Calculated properties

| crystal | symmetry | case | functional | result |
|---|---|---|---|---|
| ilmenite-type VCuO3 | No. 148 | (10-17) face | r2SCAN+U | surface energy 0.56 J/m² |
| trigonal Ta2Mn4O9 | No. 165 | - | r2SCAN+U, with HSE06's ε∞ | highest vibration at Γ, with the longitudinal shift 781 cm⁻¹; static birefringence 0.235 |
| Mg2HgS3 | Cmc21 | - | r2SCAN+rVV10 | shear modulus 18 GPa; Young's modulus 49 GPa |
| tetragonal GaZn2CuTe4 | No. 121 | - | phonons at Γ and the response to a field (r2SCAN+rVV10) | static permittivity, as AMSET was given it 11.5; polar phonon's effective energy 24 meV |
| AgCuAl2S4 | I-42m | - | HSE06 | calculated least direct gap 2.60 eV; calculated band gap with spin-orbit coupling 2.58 eV; density 3.68 g/cm³; energy above competing phases 38 meV/atom |
| orthorhombic HfY2O5 | No. 63 | - | HSE06 | calculated band gap 5.79 eV |
| trigonal NiAsO3 | No. 162 | - | Meep, on r2SCAN+U with the gap of HSE06 | wire grid's extinction ratio at 248 nm 17.1 dB; wire grid's transmittance at 248 nm 56 % |
| hexagonal Hg4SrCs | No. 191 | - | r2SCAN | calculated band gap 0.00 eV |